B1 calcium monosulfide was studied in hybrid DFT (HSE06), where its calculated band-gap energy equals 3.41 eV. In the lab, it shows a band gap of 4.41 eV.
potassium thallium bromide (KTlBr<sub>2</sub>) (R-3m) was studied in hybrid DFT (HSE06), where its calculated direct band gap equals 4.11 eV.
Within PBEsol, SiC: 4H-SiC with 3 C and 1 H added, and 1 Si removed, in charge state +1, structure e616f9 is found to have a net change in energy since the start of -0.78 eV.
A (0001) slab of cesium thorium arsenide (CsTh<sub>4</sub>As<sub>5</sub>) (R-3m) was studied in DFT (PBE), where its surface energy σ equals 0.32 J/m^2.
CrB-type GaLa was studied in r²SCAN+rVV10 (remark: the magnetic order is undecided), where its magnetic moment per atom equals 0.06 μB per atom.
In<sub>2</sub>LiS<sub>3</sub>I (Cm) was studied in r²SCAN+rVV10, where its magnetic moment per atom equals 0.00 μB per atom.
AlN: AlN with 2 C and 1 H added, structure 9d6d98 was studied in DFT (r2SCAN), where its net change in energy since the start equals -4.71 eV.
Within HSE06+D3, Tl3SeBr (Pnma) is found to have a calculated band-gap energy of 1.13 eV.
Mg(fluoropyrazine)(triazine)ZrF6 at −1% strain was studied in r²SCAN-D4 geometry with van der Waals radii, where its largest free sphere diameter D<sub>f</sub> equals 3.04 Å.
Within hybrid DFT (HSE06), K2PtH4 (P42/mnm) is found to have a calculated direct band gap of 4.45 eV.
Na2PbHg3Cl12 (C2/m) was studied in HSE06+D3, where its magnetic moment per atom equals 0.00 μB per atom.
SnSe, doped with 10^18.8 cm⁻³ Na, grown at 400 °C with anion share 1 was studied in r²SCAN, where its log10 hole carrier concentration (cm-3) equals 19.75, its acceptor ionization energy E<sub>A</sub> equals 0.00104 eV, its log10 of the compensating charge density in cm⁻³ equals 12.39 and its supersaturation (μ − μ<sub>sat</sub>) equals -0.279 eV.